Relaxed structures from a DFT study of interstitial H in amorphous In-Y oxide (In:Y = 5:1)

They can include metastable forms and reference structures, such as a clean host or a free molecule. Learned potentials proposed many of the starting structures, and made any amorphous part.

A periodic cell (HIn50O90Y10, charge -1), relaxed in HSE06:
151
Lattice="12.6419 0 0 0 12.6419 0 0 0 12.6419" pbc="T T T"
O 9.787 12.596 0.017
O 4.215 10.496 0.063
In 7.395 0.002 0.214
Y 6.237 9.222 0.214
O 7.598 7.405 0.252
In 12.17 8.058 0.33
In 11.234 4.853 0.358
O 2.207 2.521 0.529
In 4.395 2.297 0.564
In 2.738 7.42 0.581
In 9.874 10.599 0.594
O 12.466 1.184 0.693
O 3.423 5.38 0.662
O 10.402 6.772 0.72
O 1.457 9.007 0.892
Y 5.727 5.822 1.016
In 10.467 1.385 1.315
O 9.952 3.496 1.318
In 1.651 4.398 1.307
O 0.903 6.427 1.259
O 4.63 7.95 1.298
In 7.731 3.483 1.54
O 8.117 1.446 1.562
O 6.484 11.202 1.62
In 1.571 0.867 1.808
O 2.117 11.486 1.861
In 4.424 11.7 1.915
O 5.51 3.426 1.962
In 8.748 7.315 2.102
O 3.727 1.014 2.196
O 9.468 9.377 2.263
O 12.337 4.342 2.387
O 7.528 5.582 2.357
O 12.04 8.412 2.593
O 6.943 8.595 2.737
In 12.297 6.44 3.069
Y 1.074 9.892 3.216
In 7.76 10.465 3.16
O 9.141 11.989 3.221
O 2.614 3.987 3.322
O 11.921 11.182 3.337
O 10.529 1.69 3.357
In 10.282 3.851 3.431
In 4.972 8.37 3.416
O 10.196 6.107 3.547
O 5.025 6.196 3.463
O 1.001 1.562 3.648
In 8.238 1.206 3.736
O 8.215 3.38 3.704
Y 4.517 2.382 3.781
O 4.639 10.624 3.802
O 6.212 0.91 3.93
In 3.112 5.909 4.14
O 2.864 8.265 4.094
In 10.794 9.546 4.107
In 6.78 4.984 4.25
In 0.753 3.532 4.365
O 1.028 5.9 4.51
In 10.943 12.627 4.53
O 1.804 11.089 4.984
O 11.472 3.977 5.097
O 9.167 8.571 5.09
O 5.319 3.834 5.166
O 12.623 9.054 5.173
O 7.334 10.804 5.248
In 5.623 12.079 5.212
In 1.703 0.516 5.286
O 3.784 0.797 5.27
O 7.675 6.267 5.577
In 9.76 6.649 5.556
O 5.293 8.456 5.613
In 3.395 9.869 5.621
O 9.141 0.821 5.677
O 10.524 10.934 5.893
O 12.382 0.246 6.076
In 7.363 8.789 6.176
O 1.325 2.712 6.28
O 3.13 6.019 6.278
Y 1.054 7.41 6.304
O 11.642 6.809 6.482
Y 0.068 10.657 6.742
O 7.778 3.605 6.79
In 8.753 11.595 6.761
O 4.674 11.063 6.868
In 11.602 4.704 7.024
In 4.909 6.904 6.964
O 6.033 0.909 7.082
In 5.768 3.17 7.13
H 0.833 5.077 7.077
O 2.063 9.247 7.145
In 9.104 2.173 7.306
In 2.429 4.288 7.339
In 3.97 0.493 7.389
O 1.983 12.595 7.535
O 3.748 2.736 7.636
O 9.742 5.759 7.577
In 7.722 5.508 7.72
O 11.072 2.763 7.769
O 6.93 7.519 7.802
Y 0.176 1.394 7.94
O 5.564 5.208 7.917
O 7.622 10.151 7.903
O 8.672 0.364 8.349
O 11.871 9.351 8.372
O 0.995 7.11 8.56
O 4.436 8.078 8.671
In 5.421 10.085 8.692
Y 11.209 7.356 8.857
O 11.928 5.091 9.109
O 12.473 12.125 9.05
In 6.686 0.76 9.178
O 6.003 2.73 9.268
Y 2.33 8.663 9.324
O 8.893 2.808 9.437
O 4.17 0.599 9.494
O 2.559 4.601 9.52
In 1.905 12.09 9.637
In 3.6 2.571 9.735
O 3.586 10.6 9.664
O 1.554 1.85 9.751
In 6.111 7.111 9.765
In 10.671 3.699 9.855
O 7.629 5.627 9.912
O 6.31 11.548 9.974
O 9.419 8.091 10.087
In 8.26 9.889 10.067
O 9.864 11.152 10.078
In 11.771 10.387 10.169
In 0.844 5.822 10.321
Y 9.694 0.626 10.433
O 6.401 9.012 10.524
In 7.325 3.563 10.626
O 1.19 10.159 10.607
O 11.418 1.963 10.685
O 12.102 7.233 11.024
O 7.68 1.196 11.122
O 2.462 7.067 11.127
In 4.518 11.923 11.136
In 3.711 5.309 11.153
O 4.373 3.36 11.439
O 9.923 4.825 11.401
O 5.295 6.481 11.526
In 8.902 6.614 11.46
In 0.657 2.109 11.633
O 2.358 12.542 11.651
O 0.382 4.295 11.986
O 8.027 10.51 12.245
O 11.514 9.923 12.28
O 7.066 4.345 12.464
In 2.019 10.682 12.514
O 5.312 0.508 12.64

A periodic cell (HIn50O90Y10, charge -1), relaxed in r2SCAN:
151
Lattice="12.6419 0 0 0 12.6419 0 0 0 12.6419" pbc="T T T"
O 5.318 0.468 0.054
In 3.135 7.778 0.165
In 12.167 8.049 0.23
O 4.132 10.621 0.197
In 7.403 12.613 0.198
In 11.234 4.968 0.27
O 7.455 7.501 0.374
O 2.233 2.559 0.514
In 9.83 10.533 0.542
In 4.406 2.263 0.611
O 10.207 6.864 0.585
O 12.455 1.162 0.69
O 3.292 5.631 0.783
O 1.518 8.885 0.89
O 0.304 6.21 0.971
Y 5.747 5.917 1.115
O 10.012 3.528 1.235
In 10.443 1.356 1.293
In 1.585 4.434 1.282
O 4.866 8.068 1.397
O 8.132 1.475 1.516
In 7.772 3.534 1.511
O 6.528 11.092 1.582
In 1.534 0.948 1.882
O 5.553 3.489 1.918
O 1.987 11.533 1.918
In 4.48 11.756 1.963
O 3.694 1.043 2.238
In 8.747 7.348 2.159
O 9.424 9.408 2.269
O 7.569 5.587 2.368
O 12.439 4.212 2.52
O 12.013 8.454 2.525
In 12.233 6.454 2.975
Y 1.088 9.833 3.193
In 7.76 10.503 3.183
O 9.154 12.028 3.2
O 10.546 1.689 3.333
O 2.682 4.023 3.289
In 10.342 3.826 3.362
O 11.939 11.21 3.404
O 10.192 6.128 3.471
O 5.123 6.25 3.457
In 5.04 8.46 3.464
O 7.168 8.502 3.511
In 8.223 1.227 3.722
O 8.246 3.385 3.688
O 1.102 1.701 3.777
Y 4.478 2.461 3.802
O 4.683 10.69 3.823
O 6.178 0.917 3.853
In 3.148 5.99 3.965
O 2.875 8.327 4.056
In 10.804 9.561 4.117
In 6.846 4.995 4.272
O 1.05 6.01 4.349
In 0.799 3.716 4.423
In 10.926 0.019 4.577
O 1.789 11.006 5.003
O 11.388 4.101 5.076
In 1.705 0.385 5.237
O 3.752 0.855 5.25
O 5.327 3.906 5.184
O 12.614 9.018 5.158
O 9.442 8.516 5.335
O 7.363 10.833 5.273
In 5.669 12.141 5.256
O 7.836 6.261 5.559
In 9.972 6.522 5.566
O 9.087 0.829 5.68
O 5.234 8.553 5.651
In 3.424 9.882 5.667
In 7.409 8.619 5.915
O 10.565 10.985 5.964
O 12.409 0.37 6.077
O 3.122 6.106 6.064
Y 1.141 7.429 6.194
O 1.083 3.671 6.613
O 11.832 6.635 6.57
O 7.651 3.664 6.837
Y 0.075 10.621 6.779
In 8.735 11.523 6.794
In 4.822 6.948 6.902
O 4.655 11.141 6.882
O 6.011 0.961 7.046
In 11.812 4.548 7.031
In 5.625 3.254 7.173
O 2.046 9.252 7.179
In 8.986 2.174 7.305
In 3.93 0.563 7.375
O 1.951 0.006 7.479
O 3.607 2.752 7.626
O 9.826 5.682 7.612
O 10.987 2.687 7.737
In 2.657 4.742 7.676
In 7.816 5.534 7.724
O 6.804 7.364 7.685
O 7.597 10.019 7.859
Y 0.091 1.341 8.085
O 4.935 5.235 8.108
O 1.569 6.577 8.323
O 8.585 0.323 8.35
O 12.065 9.089 8.386
O 4.38 8.135 8.614
In 5.424 10.065 8.643
Y 11.072 7.198 8.906
O 12.486 11.924 8.914
O 12.017 4.988 9.072
In 6.597 0.713 9.175
O 5.946 2.728 9.235
Y 2.299 8.551 9.348
O 8.841 2.776 9.449
O 4.266 0.579 9.495
O 3.551 10.602 9.617
In 1.897 11.997 9.603
O 1.6 1.671 9.742
In 5.887 6.977 9.689
In 3.635 2.523 9.766
In 10.667 3.617 9.804
O 2.515 4.337 9.804
O 7.468 5.549 9.844
O 9.896 11.052 9.944
In 8.271 9.775 9.965
O 6.289 11.476 10.026
O 9.333 7.937 10.097
In 11.79 10.228 10.129
Y 9.646 0.537 10.382
O 11.498 1.778 10.418
In 0.83 5.662 10.365
O 6.41 8.878 10.381
In 7.231 3.505 10.655
O 1.195 10.109 10.656
O 12.218 7.323 10.835
O 2.402 6.856 11.011
O 7.623 1.2 11.111
O 10.052 4.966 11.209
In 4.455 11.904 11.16
In 3.687 5.183 11.323
O 4.595 3.311 11.487
In 8.661 6.497 11.549
H 3.908 8.764 11.481
In 0.683 1.997 11.602
O 5.261 6.439 11.595
O 2.307 12.548 11.649
O 0.317 4.129 11.906
O 8.023 10.476 12.122
O 11.538 9.943 12.268
O 7.334 4.562 12.417
Y 6.124 9.259 12.581
In 1.914 10.719 12.591
O 9.761 12.558 12.61

A periodic cell (HIn50O90Y10, charge -1), relaxed in HSE06:
151
Lattice="12.6419 0 0 0 12.6419 0 0 0 12.6419" pbc="T T T"
O 9.747 12.542 0.002
O 5.322 0.478 0.056
In 3.142 7.762 0.159
In 12.182 8.036 0.22
O 4.161 10.628 0.199
In 7.403 12.629 0.21
In 11.222 4.964 0.268
O 7.463 7.486 0.341
In 9.81 10.501 0.49
In 4.386 2.257 0.618
O 2.196 2.55 0.557
O 10.202 6.86 0.575
O 12.443 1.163 0.707
O 3.274 5.629 0.762
O 1.528 8.87 0.87
O 0.276 6.194 0.976
Y 5.752 5.904 1.085
In 10.437 1.342 1.316
O 10.027 3.522 1.255
In 1.585 4.435 1.298
O 4.883 8.052 1.378
O 8.141 1.475 1.535
In 7.772 3.525 1.516
O 6.558 11.11 1.58
In 1.522 0.939 1.904
O 5.542 3.466 1.918
O 1.944 11.527 1.892
In 4.512 11.763 1.95
In 8.743 7.347 2.137
O 3.698 1.024 2.241
O 9.416 9.413 2.241
O 7.56 5.591 2.351
O 12.46 4.214 2.539
O 12.024 8.453 2.528
In 12.234 6.456 2.977
Y 1.077 9.848 3.197
In 7.77 10.508 3.184
O 10.548 1.676 3.347
O 2.688 4.041 3.305
O 9.14 12.034 3.265
In 10.356 3.813 3.371
O 5.114 6.25 3.446
In 5.043 8.458 3.447
O 11.928 11.203 3.441
O 10.202 6.129 3.469
O 7.163 8.517 3.489
In 8.223 1.237 3.746
O 8.257 3.393 3.678
O 1.133 1.7 3.799
Y 4.488 2.449 3.807
O 4.693 10.696 3.799
O 6.186 0.92 3.884
In 3.154 5.999 3.977
O 2.895 8.35 4.043
In 10.806 9.554 4.107
In 6.839 5.002 4.251
O 1.063 6.04 4.332
In 0.813 3.724 4.424
In 10.911 0.01 4.603
O 1.792 11.009 5.002
O 11.404 4.088 5.075
O 5.369 3.876 5.183
O 12.608 9.017 5.161
In 1.705 0.38 5.261
O 3.749 0.854 5.259
O 9.428 8.517 5.299
O 7.352 10.831 5.28
In 5.654 12.13 5.25
O 7.839 6.245 5.541
In 9.968 6.534 5.555
O 5.241 8.55 5.634
O 9.087 0.848 5.705
In 3.417 9.876 5.656
In 7.404 8.63 5.898
O 10.544 10.985 5.987
O 12.41 0.35 6.092
O 3.134 6.134 6.067
Y 1.137 7.426 6.192
O 1.102 3.739 6.592
O 11.833 6.628 6.551
Y 0.048 10.6 6.767
In 8.716 11.539 6.794
O 7.664 3.658 6.908
In 4.832 6.97 6.904
O 4.644 11.137 6.867
In 11.817 4.55 7.025
O 6.006 0.964 7.071
In 5.637 3.26 7.194
O 2.042 9.245 7.168
In 9.007 2.173 7.336
In 3.942 0.578 7.376
O 1.963 0.056 7.499
O 3.621 2.773 7.637
O 9.821 5.725 7.589
In 2.674 4.763 7.665
In 7.823 5.553 7.708
O 6.814 7.373 7.664
O 11.009 2.691 7.75
O 7.594 10.039 7.868
Y 0.08 1.302 8.109
O 4.951 5.253 8.084
O 1.569 6.596 8.317
O 8.585 0.325 8.364
O 12.033 9.094 8.38
O 4.403 8.146 8.613
In 5.424 10.084 8.64
Y 11.075 7.202 8.886
O 12.512 11.901 8.913
O 11.993 5.002 9.066
In 6.593 0.73 9.189
O 5.957 2.739 9.269
Y 2.325 8.555 9.337
O 4.248 0.592 9.493
O 8.877 2.765 9.474
O 3.554 10.601 9.61
In 1.909 11.985 9.602
In 5.904 6.988 9.687
O 1.564 1.67 9.779
In 3.583 2.517 9.762
In 10.697 3.608 9.826
O 2.501 4.357 9.772
O 7.488 5.575 9.836
In 8.278 9.775 9.949
O 9.906 11.049 9.978
O 6.261 11.494 10.012
O 9.345 7.947 10.079
In 11.799 10.222 10.124
In 0.827 5.673 10.341
Y 9.63 0.526 10.402
O 11.481 1.762 10.438
O 6.421 8.882 10.376
In 7.281 3.528 10.631
O 1.199 10.091 10.652
O 12.194 7.291 10.836
O 2.396 6.862 11
O 7.632 1.178 11.115
O 10.014 4.925 11.233
In 4.459 11.918 11.157
In 3.665 5.18 11.307
O 4.47 3.287 11.496
In 8.699 6.526 11.527
H 3.915 8.768 11.494
In 0.652 2.013 11.629
O 5.251 6.407 11.565
O 2.338 12.507 11.63
O 0.296 4.135 11.888
O 8.009 10.468 12.097
O 11.517 9.9 12.247
O 7.289 4.505 12.421
Y 6.133 9.257 12.572
In 1.949 10.698 12.582

A periodic cell (HIn50O90Y10, charge -1), relaxed in r2SCAN:
151
Lattice="12.6419 0 0 0 12.6419 0 0 0 12.6419" pbc="T T T"
O 4.135 10.533 0.027
Y 6.075 9.229 0.102
In 11.168 4.901 0.242
O 2.296 2.605 0.337
In 12.038 8.091 0.427
O 12.491 1.269 0.523
In 4.454 2.318 0.453
O 7.47 7.506 0.57
O 3.453 5.439 0.697
In 2.687 7.46 0.673
O 10.328 6.75 0.796
O 1.36 9.03 0.932
In 9.809 10.771 0.928
In 10.481 1.497 1.052
Y 5.704 5.917 1.197
O 8.118 1.468 1.337
O 9.939 3.568 1.253
In 1.68 4.394 1.284
O 0.872 6.411 1.265
In 1.637 0.858 1.541
In 7.726 3.517 1.478
O 4.579 8.052 1.457
O 6.284 10.855 1.67
O 5.549 3.418 1.891
O 2.117 11.451 1.944
O 3.774 0.946 2.019
In 4.353 11.552 2.026
In 8.761 7.213 2.322
O 12.362 4.239 2.387
O 9.36 9.238 2.412
O 7.52 5.508 2.482
O 12.005 8.315 2.668
O 9.036 11.835 2.77
In 12.355 6.331 3.103
O 10.49 1.587 3.158
O 2.644 3.668 3.192
Y 1.033 9.846 3.231
In 7.606 10.348 3.185
O 11.781 11.085 3.227
O 0.864 1.369 3.411
In 10.295 3.768 3.409
In 8.264 1.068 3.488
O 4.999 6.155 3.472
O 8.225 3.235 3.612
O 10.238 6.004 3.619
In 4.815 8.305 3.576
O 6.979 8.383 3.594
Y 4.559 2.198 3.665
O 6.242 0.766 3.831
O 4.603 10.609 3.948
In 0.682 3.35 4.196
O 2.67 8.394 4.218
In 10.739 9.451 4.163
In 3.354 5.308 4.306
In 6.904 4.78 4.406
O 1.185 5.685 4.445
In 10.99 12.609 4.439
O 5.079 3.856 5.042
O 1.7 11.078 5.025
In 1.669 0.483 5.108
O 11.437 3.82 5.14
O 12.596 9.029 5.199
O 3.78 0.73 5.254
O 7.366 10.763 5.28
In 5.672 12.072 5.309
O 9.364 8.466 5.395
O 9.123 0.738 5.475
O 7.758 6.225 5.597
In 9.901 6.501 5.683
O 5.092 8.434 5.739
In 3.355 9.924 5.682
O 10.537 10.928 5.848
In 7.303 8.494 5.859
O 12.343 0.202 6.037
O 1.361 2.444 6.004
Y 1.221 7.413 6.064
O 3.101 5.873 6.335
O 7.604 3.599 6.361
O 11.866 6.636 6.452
Y 0.081 10.594 6.75
In 8.774 11.51 6.773
O 4.614 11.116 6.936
O 5.958 0.897 7.045
In 9.071 2.271 6.994
In 5.631 3.127 7.041
In 4.846 6.838 7.049
In 12.031 4.634 7.065
O 2.002 9.255 7.176
In 2.12 4.118 7.31
In 3.812 0.469 7.429
O 3.615 2.701 7.614
O 9.762 5.803 7.707
O 6.881 7.49 7.743
O 1.806 12.445 7.66
Y 0.129 1.401 7.811
O 10.996 2.765 7.784
In 7.731 5.38 7.784
O 5.59 5.091 7.852
O 7.589 10.223 8.004
O 8.811 0.514 8.208
H 2.249 6.335 8.491
O 1.46 6.894 8.475
O 12.021 9.238 8.549
O 4.354 8.022 8.738
In 5.485 10.166 8.67
O 8.516 3.417 8.916
In 6.861 0.816 9.057
Y 10.948 7.331 9.076
O 5.861 2.641 9.184
O 11.953 5.22 9.173
Y 2.314 8.842 9.361
O 12.194 12.475 9.409
O 3.848 0.633 9.553
In 10.395 3.892 9.632
O 1.468 1.994 9.689
O 2.627 4.669 9.703
O 3.655 10.58 9.708
In 3.642 2.703 9.752
In 6.083 7.247 9.752
In 1.761 12.345 9.806
O 9.877 11.087 9.875
O 7.418 5.689 9.969
O 6.323 11.729 10.004
In 8.247 9.93 10.13
Y 10.039 0.57 10.235
O 9.22 8.037 10.28
In 11.731 10.336 10.328
In 0.844 5.871 10.463
O 6.336 9.155 10.493
In 7.089 3.601 10.591
O 1.164 10.365 10.633
O 7.949 1.454 10.866
O 11.154 2.368 10.861
O 12.171 7.441 11.014
In 4.493 11.982 11.118
O 9.996 5.143 11.207
In 3.827 5.484 11.208
O 2.445 7.184 11.189
O 4.709 3.536 11.39
In 0.539 2.322 11.508
In 8.551 6.521 11.674
O 5.322 6.789 11.681
O 2.317 12.639 11.851
O 0.396 4.417 12.034
O 8.002 10.62 12.292
O 5.491 0.629 12.43
O 7.275 4.61 12.428
O 11.354 9.971 12.432
O 9.873 12.614 12.447
In 7.529 0.093 12.491
In 1.991 10.697 12.565

A periodic cell (HIn50O90Y10, charge -1), relaxed in HSE06:
151
Lattice="12.6419 0 0 0 12.6419 0 0 0 12.6419" pbc="T T T"
O 4.132 10.551 0.022
Y 6.041 9.224 0.113
In 11.147 4.928 0.177
O 2.295 2.604 0.364
O 12.51 1.264 0.515
In 4.455 2.32 0.45
In 12.022 8.098 0.461
O 7.446 7.494 0.595
O 3.441 5.435 0.691
In 2.654 7.445 0.673
O 10.332 6.736 0.817
O 1.347 9.031 0.924
In 9.754 10.767 0.9
In 10.506 1.496 1.045
O 9.985 3.568 1.228
Y 5.676 5.93 1.232
O 8.122 1.488 1.325
In 1.677 4.392 1.3
O 0.872 6.399 1.292
O 4.535 8.059 1.445
In 7.743 3.528 1.473
In 1.645 0.857 1.552
O 6.221 10.755 1.723
O 5.563 3.406 1.871
O 2.104 11.446 1.932
O 3.79 0.926 2.014
In 4.328 11.53 2.036
In 8.774 7.184 2.313
O 12.405 4.214 2.429
O 9.343 9.216 2.402
O 7.504 5.496 2.495
O 12.013 8.298 2.691
O 8.984 11.809 2.722
O 10.498 1.546 3.139
In 12.361 6.309 3.127
O 2.671 3.644 3.209
In 7.598 10.318 3.192
Y 1.018 9.854 3.251
O 11.77 11.083 3.271
O 0.898 1.349 3.425
In 10.353 3.74 3.391
O 4.933 6.189 3.428
In 8.279 1.049 3.464
O 8.284 3.219 3.585
O 10.245 5.97 3.619
In 4.768 8.319 3.571
O 6.931 8.377 3.604
Y 4.578 2.182 3.654
O 6.265 0.769 3.853
O 4.559 10.623 3.972
In 0.719 3.326 4.208
O 2.64 8.433 4.234
In 10.733 9.449 4.154
In 3.374 5.282 4.307
In 6.986 4.715 4.428
O 1.238 5.693 4.416
In 11.001 12.608 4.472
O 5.14 3.839 5.008
O 1.679 11.073 5.049
In 1.676 0.467 5.127
O 11.469 3.748 5.133
O 12.578 9.025 5.218
O 3.784 0.733 5.258
O 9.332 8.462 5.331
O 7.348 10.751 5.289
In 5.659 12.065 5.302
O 9.138 0.73 5.461
O 7.782 6.201 5.59
In 9.913 6.53 5.677
O 5.055 8.416 5.73
In 3.335 9.93 5.707
In 7.271 8.439 5.796
O 10.519 10.918 5.865
O 1.378 2.415 6.018
Y 1.232 7.405 6.035
O 12.344 0.181 6.061
O 3.118 5.851 6.329
O 11.903 6.546 6.277
O 7.646 3.575 6.355
Y 0.046 10.561 6.758
In 8.76 11.507 6.765
O 4.612 11.124 6.939
In 9.107 2.264 6.982
In 5.659 3.125 7.029
In 12.069 4.625 7.041
In 4.844 6.833 7.05
O 5.955 0.902 7.051
O 1.976 9.255 7.192
In 2.136 4.115 7.31
In 3.82 0.488 7.432
O 3.642 2.725 7.618
O 9.755 5.927 7.714
O 6.868 7.527 7.714
O 1.822 12.473 7.679
Y 0.144 1.399 7.809
O 11.013 2.776 7.779
O 5.644 5.09 7.773
In 7.753 5.409 7.775
O 7.598 10.307 8.071
O 8.824 0.53 8.196
H 2.256 6.349 8.481
O 1.465 6.901 8.475
O 11.917 9.212 8.588
In 5.516 10.239 8.681
O 4.334 7.952 8.753
O 8.545 3.473 8.903
In 6.88 0.832 9.043
O 11.954 5.237 9.145
O 5.883 2.652 9.176
Y 10.871 7.321 9.217
Y 2.358 8.837 9.359
O 12.197 12.483 9.415
O 3.839 0.647 9.552
In 10.419 3.902 9.623
O 1.462 1.998 9.711
In 3.647 2.71 9.748
O 2.639 4.675 9.715
In 6.081 7.29 9.745
O 3.687 10.571 9.707
In 1.755 12.361 9.811
O 7.377 5.71 9.948
O 9.874 11.109 9.952
O 6.308 11.786 10.02
Y 10.055 0.581 10.235
In 8.238 9.963 10.166
In 11.735 10.352 10.337
In 0.852 5.875 10.442
O 9.146 8.056 10.358
O 6.32 9.187 10.492
In 7.107 3.617 10.558
O 1.169 10.363 10.618
O 7.976 1.479 10.835
O 11.151 2.392 10.863
O 10.005 5.24 11.134
O 12.164 7.393 11.078
In 4.483 12.003 11.123
In 3.833 5.488 11.217
O 2.442 7.177 11.195
O 4.69 3.53 11.386
In 0.536 2.341 11.518
In 8.471 6.497 11.683
O 5.336 6.777 11.677
O 2.328 12.615 11.838
O 0.383 4.426 12.032
O 7.951 10.674 12.306
O 5.501 0.649 12.417
O 7.321 4.594 12.403
O 11.314 9.954 12.437
O 9.872 12.634 12.448
In 7.538 0.152 12.455
In 1.998 10.685 12.557

A periodic cell (In50O90Y10), relaxed in r2SCAN:
150
Lattice="12.6419 0 0 0 12.6419 0 0 0 12.6419" pbc="T T T"
O 4.079 10.509 0.028
Y 6.037 9.213 0.093
In 11.208 4.973 0.154
O 2.296 2.582 0.437
In 12.044 8.089 0.446
In 4.458 2.273 0.485
O 12.531 1.22 0.621
O 7.444 7.515 0.596
In 2.657 7.452 0.672
O 3.429 5.43 0.772
O 10.297 6.765 0.752
O 1.361 9.042 0.942
In 9.764 10.749 0.851
In 10.48 1.498 0.958
O 10.005 3.595 1.161
Y 5.706 5.94 1.246
O 8.136 1.498 1.28
In 1.645 4.39 1.345
O 0.809 6.41 1.264
In 7.758 3.54 1.469
O 4.553 8.044 1.462
O 6.232 10.793 1.676
In 1.613 0.926 1.756
O 5.569 3.429 1.871
O 2.066 11.494 1.96
In 4.324 11.544 2.007
O 3.773 0.941 2.075
In 8.771 7.226 2.318
O 9.391 9.244 2.401
O 12.411 4.242 2.505
O 7.54 5.509 2.476
O 8.993 11.829 2.642
O 12.008 8.344 2.688
O 10.488 1.558 3.071
In 7.617 10.344 3.149
In 12.347 6.362 3.166
O 2.671 3.642 3.278
In 10.35 3.741 3.329
Y 1.04 9.835 3.254
O 11.845 11.171 3.326
In 8.296 1.052 3.437
O 5.059 6.208 3.48
O 8.265 3.23 3.585
O 10.226 5.997 3.581
In 4.841 8.355 3.58
O 7.002 8.403 3.623
O 0.913 1.507 3.666
Y 4.611 2.241 3.667
O 6.265 0.785 3.829
O 4.558 10.663 3.965
O 2.695 8.42 4.238
In 10.749 9.544 4.157
In 3.425 5.327 4.272
In 0.732 3.518 4.397
In 6.985 4.789 4.416
O 1.288 5.723 4.394
In 11.079 0.107 4.495
O 5.137 3.902 5.037
O 11.347 3.61 5.127
O 1.668 11.004 5.086
In 1.707 0.363 5.185
O 12.554 9.012 5.249
O 7.399 10.821 5.238
O 3.723 0.855 5.265
In 5.679 12.077 5.279
O 9.146 0.758 5.442
O 9.385 8.573 5.418
O 7.779 6.266 5.611
In 9.886 6.599 5.626
In 3.353 9.903 5.73
O 5.143 8.53 5.754
In 7.338 8.609 5.928
O 10.604 11.033 5.895
O 12.433 0.42 6.07
O 11.915 6.415 6.088
Y 1.219 7.386 6.09
O 3.204 5.995 6.249
O 7.606 3.644 6.389
O 0.971 3.51 6.688
Y 0.023 10.546 6.81
In 8.784 11.525 6.753
O 4.604 11.172 6.914
O 5.97 0.96 6.999
In 9.024 2.247 6.981
In 5.602 3.196 7.048
In 11.72 4.552 6.994
In 4.933 6.906 7.012
O 1.963 9.236 7.221
In 3.875 0.557 7.41
O 3.558 2.826 7.627
O 1.868 12.591 7.573
In 2.428 4.682 7.709
O 9.836 5.815 7.653
O 10.925 2.646 7.849
In 7.769 5.397 7.795
O 6.937 7.479 7.764
Y 0.205 1.517 7.942
O 5.543 5.146 7.902
O 7.551 10.185 7.916
O 8.749 0.497 8.187
O 1.536 6.605 8.348
O 11.935 9.105 8.553
In 5.42 10.152 8.646
O 4.393 8.08 8.698
O 8.536 3.449 8.933
In 6.807 0.801 9.046
O 12.043 5.008 9.069
O 5.861 2.658 9.164
Y 10.883 7.218 9.261
Y 2.288 8.645 9.337
O 12.243 12.386 9.318
O 3.949 0.593 9.512
In 10.426 3.792 9.702
O 3.555 10.565 9.659
In 1.822 12.189 9.714
O 1.515 1.925 9.763
In 3.671 2.618 9.782
O 2.651 4.531 9.835
In 6.066 7.225 9.756
O 9.858 11.058 9.821
O 7.429 5.691 9.959
O 6.307 11.685 9.966
In 8.195 9.935 10.093
Y 10.033 0.528 10.169
O 9.178 8.054 10.341
In 11.715 10.289 10.291
In 0.888 5.805 10.373
O 6.295 9.144 10.482
In 7.092 3.598 10.578
O 1.139 10.249 10.613
O 7.938 1.437 10.823
O 11.186 2.28 10.934
O 10.126 5.329 11.039
O 12.231 7.347 11.043
In 4.473 11.926 11.115
O 2.476 7.099 11.186
In 3.847 5.415 11.304
O 4.742 3.481 11.425
In 0.613 2.23 11.591
In 8.523 6.503 11.706
O 5.335 6.749 11.694
O 2.328 12.601 11.739
O 0.424 4.371 12.024
O 7.957 10.629 12.258
O 5.471 0.574 12.442
O 7.37 4.622 12.398
O 11.337 9.939 12.4
O 9.874 12.596 12.375
In 7.529 0.103 12.465
In 1.923 10.73 12.559
